First-principles data

hexagonal ScTi₃ (P6₃/mmc), Hf_{Sc} defect, site fraction 1/6 | WC | D(E) averaged from about 0.4 eV below to about 0.4 eV above EF: 1.259 states/eV per atom
tetragonal Ta₂FeB₂ (P4/mbm) | GGA-PBEsol | D(E) averaged from about 0.4 eV below to about 0.4 eV above EF: 0.466 states/eV per atom | spin polarisation in the vicinity of the Fermi level: 39.59 % | maximum atom-resolved spin moment: 1.546 μ_B
CeZn2Al2 (I4/mmm), (100) surface, 4.2 Å film | GGA-PBEsol | computed VBM–CBM gap: 0.00 eV
tetragonal Cs₂MgCl₄ (I4/mmm), (1 0 0) surface plane, 10.1 Å thick film | HSE | average nearest-neighbor distance: 2.765 Å | film thickness measured between the outermost atomic centers: 8.259 Å | minimum distance between any two atoms: 2.415 Å